Simulation summary

At the r²SCAN+rVV10 for the defects, against the other code's G0W0 band edges level, ilmenite-type TiSnO₃ (space group R-3, No. 148) shows a Fermi-level limit for hole doping measured upward from the one-shot GW valence band top of 0.73 eV and an n-type doping limit below the G0W0 CBM of 0.35 eV. According to r²SCAN for the defects, against the other code's G0W0 band edges, pyrochlore yttrium pyrogermanate has a Fermi-level limit for hole doping measured upward from the one-shot GW valence band top of 1.83 eV and an n-type doping limit below the G0W0 CBM of 0.86 eV. According to r²SCAN+rVV10 for the defects, against the other code's G0W0 band edges, ZnAlSbTe (space group R3m) has a Fermi-level limit for hole doping measured upward from the one-shot GW valence band top of 0.53 eV and an n-type doping limit below the G0W0 CBM of 0.51 eV. At the r²SCAN for the defects, against the other code's G0W0 band edges level, La₂MgGeO₆ (space group R-3, No. 148) shows a Fermi-level limit for hole doping measured upward from the one-shot GW valence band top of 1.69 eV and an n-type doping limit below the G0W0 CBM of 3.03 eV.